First-principles data

At the CCSD(T) embedded in RPA+ level, zirconium diffusion via vacancies in monoclinic zirconium oxide (-4 charge state) (remark: not checked against measurements) shows a migration barrier (one hop, over the shortest distance, 3.35 Å) of 2.15 eV.